{"compound": "Pb3SiO", "space_group": "Pm-3m", "method": "PBEsol+SOC", "DOS within ~0.2 eV of EF [states/eV per atom]": 0.269}
{"compound": "KReBr6", "space_group": "R-3", "system": "-3% biaxial strain in the (0001) plane", "method": "AM05", "calculated band gap [eV]": 0.00}
{"compound": "Hf2Ag2ZnF14", "space_group": "C2/m", "system": "at 5 GPa", "method": "r2SCAN", "calculated band gap [eV]": 0.46}
{"compound": "C6H5IN2", "space_group": "P-1", "method": "rVV10", "remark": "without LO-TO splitting", "highest Γ-point phonon frequency [1/cm]": 3142}
{"compound": "Gd2Pd6In intermetallic", "space_group": "P-3m1", "method": "LDA+U", "spin polarisation near the Fermi level [%]": 5.76, "largest local magnetic moment (spin contribution) [μ_B]": 6.918}
{"compound": "C4H8N10O8", "space_group": "P-1", "method": "r2SCAN+D3(BJ)", "lowest zone-center optical phonon frequency (negative if imaginary) [1/cm]": 52.27}
{"compound": "technetium palladium oxide TcPdO4", "space_group": "P21/c", "system": "at the lattice parameters of MnPdO4", "method": "PBEsol", "remark": "doubtful: a missing or small moment may come from starting with too little spin, or none", "DOS within ~0.4 eV of EF [states/eV per atom]": 0.438}
{"compound": "Cd3ZnSeTe3", "space_group": "P3m1", "method": "r2SCAN0", "calculated band gap [eV]": 2.21}
{"compound": "CaRu2S5O", "space_group": "Cm", "system": "uniaxial strain ∥ [100]: -1%", "method": "r2SCAN", "calculated band gap [eV]": 0.00}
{"compound": "Co3Ga intermetallic", "space_group": "Fm-3m", "method": "LDA", "total magnetic moment per atom [Bohr magnetons per atom]": 0.97}
{"compound": "Ni7Au2", "space_group": "P-62m", "method": "PBEsol", "speed of sound (shear waves, polycrystal) [km s⁻¹]": 1.463, "ΘD (elastic) [K]": 215.2}
{"compound": "C6H8O2", "space_group": "C2/c", "system": "under 8 GPa", "method": "r2SCAN+D3(BJ)", "lowest zone-center optical phonon frequency (negative if imaginary) [1/cm]": 76.22}